Computed values

We ran LAK on Pb2Hf5ZrO14 in Pm (remark: doubtful: it includes the strain energy of another functional's geometry) and found that its enthalpy of mixing ΔH_mix from the P21/m end members PbZr3O7 and PbHf3O7 is -0.282 meV/atom.